DFT results

Task: estimate the DFT-r2SCAN result for the 193Ir Mössbauer spectrum of Sc5Ir2Au2 (space group Cmce).
Answer: ΔE_Q(Ir) -2.54 mm/s, EFG V_zz (Ir) -15.1 ×10²¹ V/m² and η_Q(Ir) 0.74